{"formula": "MoC", "sg": "P-6m2, no. 187", "case": "potassium-for-molybdenum substitution, rich limits from the elemental reference phases or the onset of spontaneous vacancy formation, neglecting secondary compound phases", "xc": "optB86b-vdW on r²SCAN geometries", "remark": "not checked against measurements", "dissolution energy of K from bulk K (Mo-rich) [eV]": 9.79, "dissolution energy of K from bulk K (C-rich) [eV]": 9.34}
{"formula": "NbSi2", "sg": "P6222, no. 180", "case": "gallium interstitial defect", "xc": "optB86b-vdW on r²SCAN geometries", "remark": "not checked against measurements; it pushes an atom of Si off its site", "Ga defect formation energy (reference: elemental bulk Ga) [eV]": 3.47}
{"formula": "RhAl", "sg": "Pm-3m", "case": "interstitial I, most stable site, I next to 2 Al and 4 Rh, host Al displaced off the lattice sites, I taken from I2 gas", "xc": "r²SCAN+rVV10 on rescaled r²SCAN geometries", "remark": "not checked against measurements; the small cell strains the interstitial, raising its energy", "heat of solution without zero-point correction [eV]": 12.49, "solution energy including r2SCAN zero-point energy [eV]": 12.52}
{"formula": "Ti2CN", "sg": "I41/amd, no. 141", "case": "vanadium interstitial defect, alloy with ordered site occupancies", "xc": "optB86b-vdW on r²SCAN geometries", "remark": "not checked against measurements", "V defect formation energy (reference: elemental bulk V) [eV]": 7.17}
{"formula": "Cr interstitial in hydrogenated amorphous silicon carbonitride (a-SiCN:H, 39 at.% H)", "case": "charge state q = 0, lowest-energy site per supercell, averaged over supercells", "xc": "r²SCAN+rVV10 on r²SCAN geometries", "remark": "not checked against measurements; the glass is a bond-switching model", "solution energy with respect to elemental bulk Cr [eV]": 1.61, "solution energy relative to a free Cr atom [eV]": -2.14}
{"formula": "Mo2C", "sg": "Pbcn", "case": "interstitial Ti", "xc": "DFT (r2SCAN)", "remark": "not checked against measurements", "Ti defect formation energy (reference: elemental bulk Ti) [eV]": 4.12}
{"formula": "TiB2", "sg": "P6/mmm", "case": "Zn on Ti's site, rich limits set by the pure elements or spontaneous vacancies, ignoring other compounds", "xc": "RPBE on r²SCAN geometries", "remark": "not checked against measurements; may not be converged with the cell's size", "dissolution energy of Zn from bulk Zn (Ti-rich) [eV]": 4.82, "dissolution energy of Zn from bulk Zn (B-rich) [eV]": 1.71}
{"formula": "CoSi2", "sg": "Fm-3m, no. 225", "case": "antimony interstitial defect", "xc": "DFT (r2SCAN)", "remark": "not checked against measurements; a lower, disordered structure isn't counted; it pushes an atom of Co off its site", "Sb defect formation energy (reference: elemental bulk Sb) [eV]": 3.81}
{"formula": "IrSi", "sg": "Pnma, no. 62", "case": "F bound to the Si vacancy, F coordinated by 4 Ir, vacancy formation energy included, F referenced to F2 gas and removed Si to elemental Si", "xc": "DFT (r2SCAN)", "remark": "not checked against measurements", "heat of solution without zero-point correction [eV]": 1.78, "dissolution energy including zero-point vibrational energy [eV]": 1.78}
{"formula": "Ta2N", "sg": "P-31m, no. 162", "case": "Br bound to the N vacancy, lowest-energy N site, Br coordinated by 6 Ta and 3 N, vacancy formation energy included, Br referenced to Br2 gas and N to the pure element", "xc": "DFT (r2SCAN)", "remark": "not checked against measurements", "heat of solution without zero-point correction [eV]": 8.64, "dissolution energy including zero-point vibrational energy [eV]": 8.68}
{"formula": "TiSi", "sg": "Pnma, no. 62", "case": "magnesium-for-silicon substitution", "xc": "PBEsol on r²SCAN geometries", "remark": "not checked against measurements", "Mg impurity formation energy, referenced to bulk Mg and bulk Si [eV]": 2.84}
{"formula": "OsAl", "sg": "Pm-3m", "case": "Re on Os's site, rich limits set by the pure elements or spontaneous vacancies, ignoring other compounds", "xc": "DFT (r2SCAN)", "remark": "not checked against measurements", "dissolution energy of Re from bulk Re (Os-rich) [eV]": 0.78, "dissolution energy of Re from bulk Re (Al-rich) [eV]": -0.11}
{"formula": "Os", "sg": "P63/mmc", "case": "interstitial N, most stable site, N next to 4 Os, N taken from N2 gas", "xc": "RPBE on rescaled r²SCAN geometries", "remark": "the same calculation in r2SCAN missed its lab check on heats of solution", "heat of solution without zero-point correction [eV]": 3.48, "solution energy including r2SCAN zero-point energy [eV]": 3.55}
{"formula": "a-Na2Si2O5", "case": "one N2 molecule, guest in the most stable position of one cell, its centre 2.44 Å from the nearest atom of the empty glass, nearest guest–host pair N–Na at 2.48 Å", "xc": "r²SCAN+rVV10", "remark": "not checked against measurements; a learned potential made the glass", "solution energy E_sol (gas-phase reference, negative = bound) [eV]": -0.10, "ZPE term in the dissolution energy [eV]": 0.05}
{"formula": "WSi2", "sg": "I4/mmm, no. 139", "case": "S bound to the Si vacancy, S coordinated by 5 W and 9 Si, vacancy formation energy included, S from H2S releasing H2, removed Si referenced to elemental Si", "xc": "r²SCAN+rVV10 on rescaled r²SCAN geometries", "remark": "not checked against measurements; vacancy energies converge slowly with the cell's size in this crystal", "heat of solution without zero-point correction [eV]": 2.12, "solution energy including r2SCAN zero-point energy [eV]": 2.04}
{"formula": "TaB2", "sg": "P6/mmm", "case": "O trapped at a vacancy of B, O next to 1 B, including the vacancy's formation, O taken from O2 gas, removed B referred to the pure element", "xc": "PBEsol on rescaled r²SCAN geometries", "remark": "not checked against measurements; the real crystal is probably full of vacancies, unlike this ideal one", "heat of solution without zero-point correction [eV]": 0.62, "solution energy including r2SCAN zero-point energy [eV]": 0.67}
{"formula": "V interstitial in a-Cu50Zr50", "case": "initially placed in the largest voids and relaxed, averaged over sites", "xc": "RPBE on r²SCAN geometries", "remark": "not checked against measurements; a learned potential made the glass", "solution energy with respect to elemental bulk V [eV]": 0.83, "transition-state solution energy for the easiest hop, relative to bulk vanadium [eV]": 1.46}
{"formula": "Ag interstitial in a-Zr2Al2O7", "case": "in charge state +1, E_F = (E_VBM + E_CBM)/2, averaged over the most favourable site per cell", "xc": "HSE06 on r²SCAN geometries", "remark": "not checked against measurements; a learned potential made the glass", "solution energy relative to a free Ag atom [eV]": -0.73}
{"formula": "TiN", "sg": "Fm-3m", "case": "Re on Ti's site, rich limits set by the pure elements or spontaneous vacancies, ignoring other compounds", "xc": "PBEsol on r²SCAN geometries", "remark": "not checked against measurements", "dissolution energy of Re from bulk Re (Ti-rich) [eV]": 3.52, "dissolution energy of Re from bulk Re (N-rich) [eV]": 0.98}
{"formula": "IrAl", "sg": "Pm-3m, no. 221", "case": "copper-for-iridium substitution", "xc": "PBEsol on r²SCAN geometries", "remark": "not checked against measurements; may not be converged with the cell's size", "Cu impurity formation energy, referenced to bulk Cu and bulk Ir [eV]": 1.15}
{"formula": "HfC", "sg": "Fm-3m, no. 225", "case": "tungsten-for-hafnium substitution", "xc": "DFT (r2SCAN)", "remark": "not checked against measurements", "W impurity formation energy, referenced to bulk W and bulk Hf [eV]": 2.06}
{"formula": "ScAl", "sg": "Pm-3m, no. 221", "case": "calcium-for-scandium substitution, rich limits from the elemental reference phases or the onset of spontaneous vacancy formation, neglecting secondary compound phases", "xc": "optB86b-vdW on r²SCAN geometries", "remark": "not checked against measurements", "dissolution energy of Ca from bulk Ca (Sc-rich) [eV]": 0.73, "dissolution energy of Ca from bulk Ca (Al-rich) [eV]": -0.22}
{"formula": "W2C", "sg": "P-31m, no. 162", "case": "Cl bound to the C vacancy, lowest-energy C site, Cl coordinated by 6 W and 7 C, vacancy formation energy included, Cl referenced to Cl2 gas and C to the pure element", "xc": "r²SCAN+rVV10 on rescaled r²SCAN geometries", "remark": "not checked against measurements", "heat of solution without zero-point correction [eV]": 4.23, "solution energy including r2SCAN zero-point energy [eV]": 4.27}
{"formula": "TiTaN2", "sg": "I41/amd, no. 141", "case": "F bound to the Ta vacancy, 6 N + 2 Ta + 1 Ti around F, one Ti displaced from its own site to a site of Ta, vacancy formation included, F reference F2(g), removed Ta reference pure Ta", "xc": "r²SCAN+rVV10 on rescaled r²SCAN geometries", "remark": "not checked against measurements; the real crystal is probably full of vacancies, unlike this ideal one", "heat of solution without zero-point correction [eV]": -1.10, "solution energy including r2SCAN zero-point energy [eV]": -1.05}
{"formula": "an extra Sb atom in amorphous SiBCN with 8% H", "case": "charge +4, Fermi level at mid-gap, mean over cells' lowest sites", "xc": "DD-PBE0 on r²SCAN geometries", "remark": "not checked against measurements; the glass is a bond-switching model; the guest binds to a flaw of the glass in some cells; the glass settled further in some cells", "solution energy relative to a free Sb atom [eV]": 2.80}
{"formula": "a-Nb2O5", "case": "one H2O molecule, guest in the most stable position of one cell, its centre 1.66 Å from the nearest atom of the empty glass, nearest guest–host pair H–O at 1.54 Å", "xc": "rev-vdW-DF2 on r²SCAN+rVV10 geometries", "remark": "not checked against measurements; a learned potential made the glass; bonds of the glass change; for the intact gas, which may also react with the glass; counted from a lower form of the glass", "solution energy E_sol (gas-phase reference, negative = bound) [eV]": -0.90}
{"formula": "IrO2", "sg": "P42/mnm, no. 136", "case": "Cl bound to the O vacancy, Cl coordinated by 3 Ir and 5 O, vacancy formation energy included, Cl referenced to Cl2 gas and removed O to elemental O", "xc": "DFT (r2SCAN)", "remark": "not checked against measurements", "heat of solution without zero-point correction [eV]": 3.07, "dissolution energy including zero-point vibrational energy [eV]": 3.12}
{"formula": "NbN", "sg": "P-6m2, no. 187", "case": "platinum-for-nitrogen substitution, rich limits from the elemental reference phases or the onset of spontaneous vacancy formation, neglecting secondary compound phases", "xc": "PBEsol on r²SCAN geometries", "remark": "not checked against measurements", "dissolution energy of Pt from bulk Pt (Nb-rich) [eV]": 6.69, "dissolution energy of Pt from bulk Pt (N-rich) [eV]": 9.35}
{"formula": "ZrSi2", "sg": "Cmcm, no. 63", "case": "magnesium-for-silicon substitution, lowest-energy inequivalent site, rich limits bounded by the elemental phases or spontaneous vacancy formation, competing compounds not considered", "xc": "PBEsol on r²SCAN geometries", "remark": "not checked against measurements", "dissolution energy of Mg from bulk Mg (Zr-rich) [eV]": -0.37, "dissolution energy of Mg from bulk Mg (Si-rich) [eV]": 0.77}
{"formula": "AuAl2", "sg": "Fm-3m, no. 225", "case": "calcium-for-aluminum substitution, rich limits from the elemental reference phases or the onset of spontaneous vacancy formation, neglecting secondary compound phases", "xc": "DFT (r2SCAN)", "remark": "not checked against measurements; may not be converged with the cell's size", "dissolution energy of Ca from bulk Ca (Au-rich) [eV]": 0.09, "dissolution energy of Ca from bulk Ca (Al-rich) [eV]": 0.81}
{"formula": "ZrB2", "sg": "P6/mmm", "case": "Rh on Zr's site, rich limits set by the pure elements or spontaneous vacancies, ignoring other compounds", "xc": "PBEsol on r²SCAN geometries", "remark": "not checked against measurements; may not be converged with the cell's size", "dissolution energy of Rh from bulk Rh (Zr-rich) [eV]": 4.79, "dissolution energy of Rh from bulk Rh (B-rich) [eV]": 1.54}
{"formula": "an extra Rh atom in amorphous SiO2 of low density", "case": "charge 0, mean over cells' lowest sites", "xc": "DFT (r2SCAN)", "remark": "not checked against measurements; the glass is a bond-switching model", "solution energy with respect to elemental bulk Rh [eV]": 3.83, "solution energy relative to a free Rh atom [eV]": -1.58}